Calculations on Mn substituting for Mo at the coincidence interface of tetragonal MoSi2(110) with O-terminated α-quartz SiO2(0001) (interfacial solute density of one atom per 1.59 nm², 9:7 surface cells in coincidence at 19°, SiO2 side strained by 4.4% and 4%) with PBEsol (remark: the same calculation in r2SCAN missed its lab check; an idealized interface, with no sites tried inside the SiO2; the partner has distorted; the conductor would break within itself first; the fracture surfaces are metastable; the bare oxygen-rich face may have a lower form) yield a free-surface minus interface segregation energy per solute atom (Rice-Wang, negative = embrittling), with the solute on the MoSi2 fracture surface of -0.32 eV. With r2SCAN on r2SCAN+rVV10 geometries, we obtain for an N atom (in C10H24N3W; bonded to C and W; accepting an H bond from O; one of 2 alike) of the adsorbed product of the step O-H* + W(NtBu)2(NMe2)2 → O-W(NtBu)2(NMe2)* + HNMe2 on hydroxylated α-Al2O3 (0001) facet with bridge-bonded OH at a surface concentration of 15.3/nm² (coverage 0.73 × 10¹⁴ cm⁻²) (remark: the product may have lower forms) a Bader atomic charge q(N) in the electronic ground state of -1.22 e, a Q_Bader of N (final state, incl. core-hole charge) of -1.13 e, an adsorbate Bader electron gain in the core-hole state (overstates charge transfer) of 0.21 and a full span of initial-state N 1s XPS shifts within the set of like atoms (highest − lowest) of 0.20 eV.